{"compound": "BeGeAsP", "space_group": "Cc, monoclinic", "method": "r²SCAN", "calculated minimum vertical gap between the valence and conduction bands [eV]": 1.38}